crystal & case & functional & remark & result \\
\hline
amorphous In-Ga-Zn oxide (In:Ga:Zn = 2:1:2) & Zn atom (neighbours O at 1.90, 2.01 and 2.03 Å; H at 1.57 Å; nearest metal Zn at 2.79 Å; 1.57 Å from the defect) at an O vacancy holding one H (charge -1; as H on metal; the missing O was bonded to 1 In, 1 Ga and 2 Zn; nearest metals Ga at 1.5 Å, In at 1.9 Å, Zn at 2.2 Å, In at 3.0 Å and In at 3.6 Å) & r²SCAN & such values missed their lab check; a learned potential made the glass; metals trap two of the electrons, and in HSE06 such forms are almost never as stable as charge +1 & ⁶⁷Zn C_Q 29.4 MHz; electric field gradient asymmetry parameter 0.15 \\
amorphous In-Zn oxide (In:Zn = 1:3) & Zn atom (bonded to 4 O; 3.72 Å from the defect) at an O vacancy holding one H (charge -1; as H on metal; the missing O was bonded to 4 Zn; nearest metals Zn at 1.3 Å, Zn at 1.7 Å, Zn at 1.7 Å, Zn at 2.8 Å and In at 3.3 Å) & r²SCAN & such values missed their lab check; a learned potential made the glass; it may ionize in a larger cell; metals trap two of the electrons, and in HSE06 such forms are almost never as stable as charge +1; includes a lasting rearrangement of the glass & ⁶⁷Zn C_Q -17.5 MHz; electric field gradient asymmetry parameter 0.66 \\
amorphous InGaZnO4 & Zn atom (bonded to 4 O; 2.62 Å from the defect) at interstitial H (charge +1; as a hydroxyl; nearest metals Ga at 2.5 Å, Zn at 2.6 Å, Zn at 2.7 Å, In at 2.7 Å and Zn at 3.1 Å) & HSE06 on r²SCAN geometries & such values missed their lab check; a learned potential made the glass & ⁶⁷Zn C_Q 30.2 MHz \\
amorphous In-Zn oxide (In:Zn = 1:1) & Zn atom (bonded to 4 O at 1.98 to 2.04 Å), defect-free, quenched sample 3 & LAK on r²SCAN geometries & such values missed their lab check; a learned potential made the glass; the sign means little, as η is near 1 & ⁶⁷Zn C_Q -17.9 MHz \\